DFT results

According to PBEsol, Ta10BiSb in No. 12 (remark: doubtful: a label or description may not fit the structure that was computed) has a ΔH_mix relative to Ta5Bi (Cmmm) and Ta5Sb (Cmmm) of 2.076 meV per atom.